Compound & System & Theory & Remark & Result \\
\hline
bilayer of GaSe-type GaInSe2 (Se-In-Ga-Se from the bottom) on SnSe2 with its upper layer shifted 5/6 of the cell's long diagonal from AbC CaaC stacking & labels start at the bottom plane, anions in upper case, common lattice imposed by strain, AbC AbbA falls at 1/3 & r2SCAN+rVV10 & not checked against measurements & energy relative to AbC AbbA stacking 48.36 meV per unit cell; distance from the top atomic plane of the lower layer to the bottom atomic plane of the upper layer 3.574 angstrom; potential step (top vacuum minus bottom vacuum) 286.6 mV \\
bilayer of GaSe-type GaInSe2 (Se-Ga-In-Se from the bottom) on ZrSe2 with its upper layer shifted 1/6 of the cell's long diagonal from AbC CaaC stacking & labels start at the bottom plane, anions in upper case, common lattice imposed by strain, AbC AbbA falls at 1/3 & r2SCAN+rVV10 & not checked against measurements & energy relative to AbC AbbA stacking 52.91 meV per unit cell; distance from the top atomic plane of the lower layer to the bottom atomic plane of the upper layer 3.530 angstrom; potential step (top vacuum minus bottom vacuum) -181.5 mV \\
a bilayer of GaSe-type Ga2SSe (S-Ga-Ga-Se from the bottom) on HfS2 with its upper layer shifted 5/6 of the cell's long diagonal from AbC CaaC stacking & sites lettered from the bottom, anions in capitals, strained to a common lattice, AbC AbbA is at 1/3 & r2SCAN+rVV10 & not checked against measurements & energy relative to AbC AbbA stacking 46.19 meV per unit cell; distance from the top atomic plane of the lower layer to the bottom atomic plane of the upper layer 3.459 angstrom; potential step (top vacuum minus bottom vacuum) 276.3 mV \\
bilayer of GaSe-type Ga2SeTe (Se-Ga-Ga-Te from the bottom) on SnSe2 midway between AbC AbbA and AbC BccB stacking & bottom-up stacking notation, uppercase anions, strained into a commensurate 1×1 cell & HSE06-D3(BJ) on r2SCAN+rVV10 geometries & not checked against measurements; sensitive to the layer spacing, which this method didn't relax & energy relative to AbC AbbA stacking 33.24 meV per unit cell \\
bilayer of GaSe-type Ga2SeTe (Se-Ga-Ga-Te from the bottom) on ZrSe2 with its upper layer shifted 7/12 of the cell's long diagonal from AbC CaaC stacking & labels start at the bottom plane, anions in upper case, common lattice imposed by strain, AbC AbbA falls at 1/3 & r2SCAN+rVV10 & not checked against measurements & energy relative to AbC AbbA stacking 22.27 meV per unit cell; distance from the top atomic plane of the lower layer to the bottom atomic plane of the upper layer 3.299 angstrom; potential step (top vacuum minus bottom vacuum) 369.6 mV \\